First-principles data

## α-Al2O3, Mo_Al defect, net spin 1 μB at charge +2 and 2 μB at charge +1
DFT (r2SCAN) results
remark: such values missed their lab check
E(q = +2, R_eq of q = +1) − E(q = +2, R_eq of q = +2): 1.07 eV
Huang–Rhys factor for lattice relaxation after the charge-state change +1 → +2, evaluated in charge state +2: 13
effective phonon energy ħΩ in charge state +2, along the +2/+1 configuration coordinate: 70 meV
E(q = +1, R_eq of q = +2) − E(q = +1, R_eq of q = +1): 1.14 eV
Huang–Rhys factor for lattice relaxation after the charge-state change +2 → +1, evaluated in charge state +1: 14
effective phonon energy ħΩ in charge state +1, along the +2/+1 configuration coordinate: 69 meV